First-principles data

formula	symmetry	method	shear modulus [GPa]	Young's modulus [GPa]
strontium scandium oxide Sr₂Sc₂O₅	Ima2	r2SCAN	58	150
ZnMoO4	P2/c	r²SCAN+U	40	110
clinoenstatite-type magnesium metagermanate	-	r2SCAN	74.1	186
chalcopyrite zinc silicon diphosphide	I4̄2d	r²SCAN+rVV10	60	149
scandium nickel antimonide Sc₅Ni₂Sb	I4/mcm	r2SCAN	24	66
Sc₄NiAu₃ intermetallic	P4/mmm	r2SCAN	40	108
BaCo5P3	Cmcm	r2SCAN	88	221
LiV4O5F7	P1	r²SCAN+U	48	111
FeS₂Cl₅	P1	r2SCAN	2	5
Y₂In intermetallic	P6₃/mmc	r2SCAN	30	77
Co₈Cu intermetallic	I4/mmm	r2SCAN	92	240
thorium bismuth nitride Th₃Bi₂N₂	C2/m	r2SCAN	43	109
NbRh₄Pt₄ intermetallic	I4/mmm	r2SCAN	130	335
FeAu₃ intermetallic	P4/mmm	r2SCAN	21	59
ferric niobate	C2/m	r²SCAN+U	61	165
BaZn(BO3)F	P-6	r2SCAN	32	86